Calculated properties

[DFT-PBEsol] CuIn₄Ni (P4/mmm, tetragonal), at 3 GPa: min. optical phonon freq. at Γ (imag. as negative) = 80.34 cm^-1
[DFT (r2SCAN)] S₂Sc₃Se₂ (C2/m, monoclinic), +3% biaxial strain in the (001) plane, other dimensions held: min. optical phonon freq. at Γ (imag. as negative) = 99.47 cm^-1
[MACE-MPA-0 (machine-learned potential)] Pt8Ni2ZnHg (I4/mmm): min. optical phonon freq. at Γ (imag. as negative) = 48.07 cm^-1
[DFT (LDA)] Bi₂BrInO₄ (P4/mmm, tetragonal): min. optical phonon freq. at Γ (imag. as negative) = 43.55 cm^-1
[DFT-PBEsol] ordered YScSe₁.₅S₀.₅ (Pm, monoclinic): min. optical phonon freq. at Γ (imag. as negative) = 95.47 cm^-1
[MACE-MPA-0 (machine-learned potential)] O₂Sc₄SeSn (P6̄m2, hexagonal): min. optical phonon freq. at Γ (imag. as negative) = 66.33 cm^-1
[DFT-PBEsol] H₅KNa₂Zn (Immm, orthorhombic): min. optical phonon freq. at Γ (imag. as negative) = 86.83 cm^-1, mean high-frequency relative permittivity = 4.479, n_avg (long-wavelength limit, mean over directions) = 2.116
[r²SCAN+D3(BJ)] PtS₆Se₂Sn₃ (P3m1, trigonal), +1.2% uniaxial strain along [11-20]: min. optical phonon freq. at Γ (imag. as negative) = 16.41 cm^-1